PBEsol gives Ga5AlP6 (Cm) (+2% biaxial strain in the (001) plane, other dimensions held) a hole effective mass (harmonic mean over directions) of 0.220 m_0, a strain energy Es of 9.815 meV/atom and a ⟨σ∥⟩ (tension positive) of 3.905 GPa. CHGNet 0.3.0+D3(BJ) (machine-learned potential) gives antiperovskite Ca3SnO (Pm-3m) (uniaxial [001] strain of +0.75%) a strain energy Es of 0.181 meV/atom and a σ_uniaxial (tensile > 0) of 0.315 GPa. PBE predicts that WVN2 (P3m1) has a density ρ of 11.45 g/cc, an avg. NN distance rNN of 2.116 Å, a lattice parameter a of 2.813 Å, a lattice constant c of 11.12 Å and an average nearest-neighbor distance at the 6-coordinate V site of 2.101 Å. HSE06@PBE predicts that Zn4S3Se (P3m1) (under an applied pressure of 1.5 GPa) has a calculated bandgap of 2.82 eV. PBE0@PBE gives a sheet of GeSb2SeTe3 (+3.6% uniaxial strain in its plane, at right angles to a shortest lattice vector, other dimensions held) a calculated bandgap of 1.32 eV. PBEsol gives Heusler AuAgZn2 ((001) plane strained biaxially by +2.4%, remaining dimensions unchanged) (remark: without LO-TO splitting) a maximum zone-center phonon frequency (no LO-TO splitting) of 137 cm-1. PBE predicts that YPdTlO4 (I4mm) has a density ρ of 8.165 g/cc, an avg. NN distance rNN of 2.167 Å, a lattice parameter a of 3.981 Å, a lattice constant c of 11.90 Å and an average nearest-neighbor distance at the 4-coordinate Tl site of 2.319 Å. SevenNet-l3i5 (machine-learned potential) gives Si3C2Ge (Cm) (at 3 GPa) an average volume per atom of 13.1 Å³ per atom. PBE predicts that CdZrO3 (R3c) (+3% uniaxial strain along [1-100], other dimensions held) has an electron band mass of 0.41 m_0. PBE+U gives Ca3Mn2TiO8 (P1) an average volume per atom of 12.4 Å³ per atom. PBEsol gives NiPt (Pm-3m) an average volume per atom of 12.7 Å³ per atom. CHGNet 0.3.0 (machine-learned potential) predicts that cubic diamond (C) ((001) plane strained biaxially by +2%, remaining dimensions unchanged) has a frequency of the lowest Γ-point optical mode (negative values denote imaginary frequencies) of 982.3 cm-1. PBE gives CrTiHfN3 (P3m1) a density ρ of 8.828 g/cc, an avg. NN distance rNN of 2.135 Å, a lattice parameter a of 3.093 Å, a lattice constant c of 7.274 Å and an average nearest-neighbor distance at the 6-coordinate Hf site of 2.212 Å. PBEsol gives ScNbC2 (R-3m) (ε_biax = -3% in the (11-20) plane) a lattice constant c of 15.31 Å, a density ρ of 6.115 g/cc, an avg. NN distance rNN of 2.173 Å, a d_min(Sc–first shell) of 2.221 Å, a d_max from Sc to its first coordination shell of 2.277 Å and an out-of-plane strain normal to (11-20) of 1.711 %. r2SCAN gives a nanosheet of CrMoO6 (remark: doubtful) an E_vac − E_CBM of 6.95 eV. revPBE gives HfTi2VO8 (Cmm2) (remark: doubtful) a density of states N(E) averaged over approximately EF ± 0.4 eV of 0.245 states/eV per atom and a near-EF spin polarization of 97.24 %.